formula & space group & case & theory & result \\
\hline
Cu3Pt2(110) surface & P4_2/m & t_film = 8.2 Å & MEAM (force field) & γ_surf 1.93 J m⁻² \\
1T-TiSe2 & P-3m1 & Fe substituting for Ti, 1 in 9 & rev-vdW-DF2 & N(E) within ~0.4 eV of E_F 0.428 states/eV per atom; spin polarisation of the electronic states near the Fermi level -20.32 %; total magnetization of the cell 1.258 μ_B; maximum local spin moment 1.371 μ_B \\